Calculated properties

Task: estimate the rSCAN result for trigonal TaWSe3Te (P3m1, trigonal) ((0001) biaxial strain, ε = -1.5%).
Answer: DOS within ~0.2 eV of EF 0.568 states/eV per atom

Experiment gives unstrained CdSe (zincblende, F-43m) a zone-centre TO phonon of 169 cm⁻¹ (300 K).
Task: estimate the PBE0 result for zinc-blende CdSe (F-43m) (+3% uniaxial strain along [110], other dimensions held) (remark: without LO-TO splitting).
Answer: ω_max(Γ) 156 cm-1

Experimentally, unstrained CoGe2 (phase not stated) has a band gap of 0 eV (metallic, no gap).
Q: What does vdW-DF3-opt2 give for CoGe2 (Cmce) (+3% biaxial strain in the (100) plane, other dimensions held)?
A: The theoretical band gap is 0.0 eV.

Task: estimate the PBEsol result for VRhGa (I4mm).
Answer: bulk resistivity at room temperature 42 micro-ohm cm

Task: estimate the r2SCAN+SOC result for monoclinic Ir3Al5 (P2/m, monoclinic).
Answer: average volume per atom 16 Å³ per atom

Q: What does PET-OMAD-S (machine-learned potential) give for tetragonal Zr2HfGeO8 (I-4, tetragonal)?
A: The K0 is 209 GPa.

Task: estimate the DD-PBE0 result for rhombohedral ordered Mg0.4Cd0.6S (R-3m, rhombohedral).
Answer: theoretical band gap 2.1 eV

Q: What does HSE03 give for orthorhombic ZrAu2Al (Immm, orthorhombic)?
A: The average volume per atom is 18 Å³ per atom.